Q: What does r2SCAN+rVV10 give for the etch step (*O)3SiF + PF5(g) → (*O)2SiF2 + *OPF4 (PF5 breaking the Si-O back bond) on amorphous SiO2 surface bearing 4.1 OH per square nanometer (1.45 nm² slab cell, reaction at the Si with starting bonds of 1.58 Å to F and 1.60, 1.61 and 1.63 Å to O, of which the 1.60 Å one is cleaved) (remark: one patch of a glass that a learned potential made; one site of one small amorphous model; the reference surface relaxed to a lower form; the surface is metastable, as it has a lower form)?
A: The Δμz per cell (surface with adsorbed products − initial surface, z pointing out of the surface) is 0.23 e Å.

Q: What does r2SCAN+rVV10 give for the reaction Cl(g) + H* → HCl(g) (abstraction by a radical) at a surface Si atom on hydrogen-terminated 4H-SiC(0001) surface (lateral cell size 0.98 nm²)?
A: The reaction-induced change in the cell's outward surface dipole, with any gaseous byproduct removed, relative to the surface before the step is -0.02 e Å.

Q: What does r2SCAN+rVV10 give for a neutral Sb atom on Si's site in (2×1) phase of H-capped Si(001) (lateral cell size 2.36 nm²)?
A: The change in the cell's outward dipole (with Sb in the second atomic layer, from the slab with Sb in the ninth atomic layer) is 0.27 e Å and the change in the cell's outward dipole (with Sb in the top atomic layer, without that site's H, from the slab with Sb in the ninth atomic layer) is 0.04 e Å.

Q: What does r2SCAN+rVV10 give for the etch step H(g) → H (on the site's neighbour Si), with the surface's Si-Si parted (the first reaction of H• near the Ge-Si back bond of (*Ge)(*Si)(*SiH)GeH) on (100) surface of Si0.5Ge0.5 in the 2×1 reconstruction with one H at each end of every dimer (near the site: one Si that starts bonded to Si at 2.34, Si at 2.36, Si at 2.39 and Ge at 2.40 Å, 1.22 nm² cell) (remark: one random arrangement of the alloy)?
A: The Δμz per cell (surface with adsorbed products − initial surface, z pointing out of the surface) is -0.07 e Å.

Q: What does r2SCAN+rVV10 give for the etch step (*N)Si(OH)3 + H2O(g) + H2O(g) → *NH + H2O(g) + Si(OH)4(g) (H2O breaking the last Si-N back bond, with a second H2O as the proton's relay; once the site has reacted with 2 H2O) on β-Si3N4(0001) with 6.0 NH2 and 6.0 NH per nm² (1.50 nm² cell)?
A: The Δμ per cell along the outward normal (final minus initial surface, any gaseous product removed) is 0.30 e Å.

Q: What does r2SCAN+rVV10 give for the etch step (*Ge)SiHCl2 → *GeH + SiCl2(g) (SiCl2 leaving) on (111) surface of germanium with every outermost atom terminated by a single hydrogen atom (1.25 nm² slab model)?
A: The Δμz per cell (TS − initial surface, z pointing out of the surface) is -0.26 e Å, the Hirshfeld (stockholder) charge of the reacting germanium atom in the activated complex is 0.08 e, the Hirshfeld (stockholder) charge of the reacting silicon atom in the activated complex is 0.15 e, the Hirshfeld (stockholder) charge of the reacting hydrogen atom in the activated complex is -0.07 e and the Δμ per cell along the outward normal (final minus initial surface, any gaseous product removed) is 0.15 e Å.

Q: What does r2SCAN+rVV10 give for a neutral Y atom on Al's site in hydrogen-covered AlN(0001) (0.75 ML H (per top-layer atom), cell area 1.00 nm²) (remark: includes a rearrangement of the surface)?
A: The change in the cell's outward dipole (with Y in the top atomic layer (a covered site), from the slab with Y in the fifth atomic layer) is 0.64 e Å, the change in the cell's outward dipole (with Y in the top atomic layer (a threefold site), from the slab with Y in the fifth atomic layer) is 0.60 e Å and the change in the cell's outward dipole (with Y in the third atomic layer, from the slab with Y in the fifth atomic layer) is 0.22 e Å.

Task: estimate the r2SCAN+rVV10 result for the etch step CH3Cl(g) → CH3 (near the surface, with no covalent bond to it) + Cl (on 3 Mo) (CH3Cl breaking its C-Cl bond) on monolayer MoS2, with one top S in 16 missing (1.40 nm² cell).
Answer: Δμz per cell (TS − initial surface, z pointing out of the surface) 0.24 e Å and Δμz per cell (surface with adsorbed products − initial surface, z pointing out of the surface) 0.09 e Å

Q: What does r2SCAN+rVV10 give for the etch step *Zr + *OH + HF(g) + H2O(g) → *Zr-F + H2O(g) + H2O(g) (HF turning OH into H2O, with H2O as the proton's relay) on hydroxylated ZrO2(-111) (monoclinic) bearing 2.3 terminal OH/nm², 2.3 bridging OH/nm² and 2.3 H2O/nm² (1.33 nm² slab model)?
A: The Δμ per cell along the outward normal (final minus initial surface, any gaseous product removed) is -0.01 e Å.

Task: estimate the r2SCAN+rVV10 result for the etch step (*Si)(*SiH)2Si• + CF3I(g) → (*Si)(*SiH)2SiI + CF3(g) (the dangling bond taking I from CF3I) on (110) surface of silicon with every outermost atom terminated by a single hydrogen atom (1.25 nm² slab model).
Answer: Δμ per cell along the outward normal (final minus initial surface, any gaseous product removed) -0.10 e Å

Task: estimate the r2SCAN+rVV10 result for the etch step *GaCl2 + HCl(g) → *GaCl2-Cl + H (on 1 As), where Cl is shared with Ga (HCl splitting its H-Cl bond; once the site has reacted with 2 HCl) on bare In0.5Ga0.5As(110) (1.46 nm² cell) (remark: the alloy is an ordered stand-in; the molecule first splits at other atoms; the reference surface relaxed to a lower form; the saddle covers only a later part of the step; the site starts with other ligands than the equation's).
Answer: Δμz per cell (TS − initial surface, z pointing out of the surface) -0.01 e Å

Q: What does r2SCAN+rVV10 give for the etch step *OH + *OH → *O + H2O(g) (H2O forming from OH and a neighbouring OH; once the site has reacted with 2 HCl) on bare β-Ga2O3(010) (1.37 nm² cell) (remark: the saddle covers only a later part of the step; the surface is metastable, as it has a lower form)?
A: The Δμz per cell (TS − initial surface, z pointing out of the surface) is 0.24 e Å.

Q: What does r2SCAN+rVV10 give for the etch step *GaF + *N + HF(g) + HF(g) → *GaF-F + *N-H + HF(g) (HF splitting its H-F bond over GaF and N, with a second HF as the proton's relay) on GaN(10-10) with each surface Ga terminated by one F and each surface N by one H (0.99 nm² slab model)?
A: The Δμ per cell along the outward normal (final minus initial surface, any gaseous product removed) is -0.08 e Å.

Q: What does r2SCAN+rVV10 give for the reaction OH* + N2H4 → NHNH2* + H2O (surface group's replacement) on (-111) surface of monoclinic HfO2, hydroxylated with 2.3 terminal and 2.3 bridging OH per nm² (lateral cell size 1.31 nm²)?
A: The reaction-induced change in the cell's outward surface dipole, with any gaseous byproduct removed, relative to the surface before the step is 0.47 e Å.